Calculated properties

When the (11-20) surface of CrWN2 (R3m) (7.1 Å film) is calculated with vdW-DF-cx (remark: not the ground state), the work function is 4.27 eV.